DFT results

| formula | system | theory | remark | trapping energy of the defect at the domain wall, positive if attractive [eV] | absolute value of the defect energy difference between the two domains [eV] |
|---|---|---|---|---|---|
| substitutional Si_Hf defect at the (010) 180° domain wall of Pca2_1 HfO2 | with the tetragonal pattern reversed and the polar layers in register, which is locally Pbca, at -2% biaxial strain across the polar axis, charge 0, defect at (0, 0, 0) of the non-polar parent's cell, one defect per 52 Å² of wall | LDA on r2SCAN+rVV10 geometries | not checked against measurements | 0.016 | 0.000 |
| F replacing O at the 180° (100) DW in tetragonal-phase BaTiO3 | pseudomorphic to SrTiO3, q = +1, defect coordinates (0.5, 0.5, 0) referred to the non-polar parent structure, defect coverage of one per 65 Å² of wall | HSE06 on r2SCAN+rVV10 geometries | not checked against measurements; the defect partly reverses its neighbours; uncorrected for its images' field, which can attract the wall | 0.033 | 0.000 |
| B in place of Zn at the 180° domain wall on (21-30) in wurtzite ZnO | an IDB* with a kink every 2½ cells, whose step moves those kinks, charge +1, one defect per 89 Å² of wall | LDA on r2SCAN+rVV10 geometries | not checked against measurements; uncorrected for its images' field, which can attract the wall | 0.200 | 0.000 |
| wurtzite GaN with F replacing N at the 180° domain wall on (21-30) | IDB* wall with one kink per 2.5 unit cells, moving by kink propagation, q = +2, wall area per defect 87 Å² | r2SCAN+rVV10 | not checked against measurements; uncorrected for its images' field, which can attract the wall | 0.360 | 0.000 |
| Gd in place of Hf at the 180° domain wall on (110) in polar orthorhombic (Pca21) Hf0.5Zr0.5O2 | with the tetragonal pattern reversed and the polar layers in register, cations ordered in planes that alternate along c, charge -1, defect at (0, 0, 0) of the non-polar parent's cell, one defect per 74 Å² of wall | r2SCAN on r2SCAN+rVV10 geometries | not checked against measurements; uncorrected for its images' field, which can attract the wall | 0.052 | 0.000 |
| V_O point defect at the 180° DW on (010) in o-HfO2 (Pca2_1) | with the tetragonal pattern reversed and the polar layers in register, which is locally Pbca, at +1% biaxial strain across the polar axis, charge +2, defect at (0.25, 0.75, 0.25) of the non-polar parent's cell, 3-fold O site, one defect per 53 Å² of wall | r2SCAN+rVV10 | not checked against measurements; uncorrected for its images' field, which can attract the wall | -0.002 | 0.000 |
| O vacancy at the 180° domain wall on (11-20) in wurtzite ZnO | armchair IDB, q = 0, 116 Å² of boundary per defect | LDA on r2SCAN+rVV10 geometries | not checked against measurements | 0.107 | 0.000 |
| Sc in place of Ga at the 180° domain wall on (11-20) in wurtzite GaN | the armchair inversion boundary, charge 0, one defect per 114 Å² of wall | LDA on r2SCAN+rVV10 geometries | not checked against measurements | 0.141 | 0.000 |